First-principles data

Within HSE06+D3(BJ), As_Se (2-fold site) in PtTeSe4 in C2/m (substituted fraction x = 1/24) is found to have an electronic density of states near the Fermi level (within about 0.4 eV) of 0.237 states/eV per atom.

Within DD-r2SCANH, BaSrBiAt in R3m is found to have a calculated maximum gap around the Fermi energy of 1.901 eV and a calculated E_gap (HOMO-LUMO) of 1.901 eV.

chalcopyrite AgInS2 in I-42d was studied in DD-RSH-CAM, where its calculated maximum gap around the Fermi energy equals 1.858 eV and its calculated E_gap (HOMO-LUMO) equals 1.858 eV. When it is measured, the band gap is 1.87 eV (chalcopyrite, direct).

A (11-20)-oriented slab of Ga4N3P (thickness: approx. 8 Å, indexing: ordered cell, substitution: Sb for outermost P) was studied in DFT-PBEsol, where its electron affinity equals 4.26 eV.

Within DFT-r2SCAN, Mg2ScSn in P4/mmm is found to have an electronic density of states near the Fermi level (within about 0.4 eV) of 0.361 states/eV per atom.

Within HSE06+D3(BJ), PtSTe in Pm is found to have an electronic density of states near the Fermi level (within about 0.4 eV) of 0.231 states/eV per atom.

Within DFT-HSE06, the matlockite-type gadolinium oxide chloride (100) surface (5.8 Å thick) is found to have a calculated bandgap of 4.85 eV.

Pb_Al in CaPt2AlGe in P4/nmm (doped with 10% lead) was studied in rev-vdW-DF2, where its electronic density of states near the Fermi level (within about 0.4 eV) equals 0.535 states/eV per atom.

Within DFT (LDA), In_Ge in SrPdCuGe2 in I-4m2 (substituted fraction x = 1/10) is found to have an electronic density of states near the Fermi level (within about 0.4 eV) of 0.438 states/eV per atom.

Within PET-OMat-S (machine-learned potential), the Rh3NiGa2 (110) surface in P4/mmm (6.3 Å thick) is found to have a γ_surf of 1.46 J/m².

Within DFT-HSE06, O_C in Ge2Si5C in Amm2 (substituted fraction x = 1/4) is found to have an electronic density of states near the Fermi level (within about 0.4 eV) of 0.121 states/eV per atom.

O_i× in Hf3Pd4 in R-3 (28 atoms per supercell) was studied in rev-vdW-DF2, where its electronic density of states near the Fermi level (within about 0.4 eV) equals 0.627 states/eV per atom.

Within DFT (LDA), Br_Te (site 2 of 2) in Pt3Se4Te2 in R3 (substituted fraction x = 1/8) is found to have an electronic density of states near the Fermi level (within about 0.4 eV) of 0.362 states/eV per atom.

the ordered InP0.2As0.8 (100) surface in I4/mmm (6.0 Å thick) was studied in r2SCAN+SOC, where its electronic density of states near the Fermi level (within about 0.2 eV) equals 0.681 states/eV per atom.

Within vdW-DF-C09, KGeVCl6 in P312 is found to have a largest atomic spin magnetic moment of 2.020 Bohr magnetons.

Within SCAN, Ce4B3C5 in Pmm2 is found to have a calculated bandgap of 0.00 eV.

F_C (next to 2 Hf, 1 Mo and 3 Zr) in HfZr2MoC4 in P-1 (substituted fraction x = 1/16) was studied in r2SCAN+SOC, where its electronic density of states near the Fermi level (within about 0.4 eV) equals 0.277 states/eV per atom.

Within DFT-PBEsol, the (101) surface of CoAuSn4 in P4/mmm (3.7 Å film) is found to have a WF of 4.29 eV.

LaZrCu in Cmcm was studied in HISS, where its calculated bandgap equals 0.00 eV.

Within DFT-r2SCAN, the Mg2PdSn2 (001) surface in I4_1/amd (4.9 Å thick) is found to have an average nearest-neighbor distance of 2.759 angstrom, a film thickness (nucleus to nucleus) of 2.975 angstrom and a shortest nearest-neighbor distance of 2.750 angstrom.

Within DFT-r2SCAN, a neutral Sn-on-Pd antisite in PdCuSn in I4/mmm (30-atom cell, from the pure elements) is found to have a formation energy of 1.40 eV.

the MgCuSb (10-10) surface in P6_3mc (15.0 Å thick) was studied in MS0 (remark: doubtful: it includes the strain energy of another functional's geometry), where its γ_surf equals 1.00 J/m².

Within AM05, Ta_i× in Sr2TaNbO6 in P4/mmm (vs. pure elements, 30 atoms/cell) (remark: doubtful: it includes the strain energy of another functional's geometry) is found to have a formation energy of 7.21 eV.

A sheet of Li2HfBr6 in P-31m (1 layer) was studied in DFT (LDA), where its electron affinity equals 4.22 eV.

Within WC, the Pd5Au (100) surface in Cmmm (7.8 Å thick) is found to have an electronic density of states near the Fermi level (within about 0.2 eV) of 1.895 states/eV per atom.

the Au5Zn2Al2 (001) surface in C2/m (10.4 Å thick) was studied in PET-OMAD-S (machine-learned potential) (remark: doubtful: the cells may differ in a second way, such as a distortion that only some of them made, so their differences needn't come from the stated change), where its γ_surf equals 0.77 J/m².

Within DFT-PBEsol, the (010) surface of Hg2Zn3S2Te3 in Imm2 (4.2 Å film) is found to have a γ_surf of 0.22 J/m².

LuLaO2 in R-3m was studied in HSEsol, where its electronic density of states near the Fermi level (within about 0.4 eV) equals 0.161 states/eV per atom.

the K2LaO6At (110) surface in Fm-3m (6.1 Å thick) was studied in DFT-HSE06, where its average nearest-neighbor distance equals 2.138 angstrom, its film thickness (nucleus to nucleus) equals 5.283 angstrom and its shortest nearest-neighbor distance equals 1.899 angstrom.

LaLu3Co2Sn5 in Cm was studied in BLYP, where its calculated bandgap equals 0.00 eV.

The (100) surface of Sc5Al3 in I4/mmm (4.3 Å film) was studied in DFT-r2SCAN, where its γ_surf equals 1.20 J/m².

Within rVV10, Mo_S× (site 5 of 8) in TaWMo2S8 in Pm (24 atoms per supercell) is found to have an electronic density of states near the Fermi level (within about 0.4 eV) of 0.386 states/eV per atom.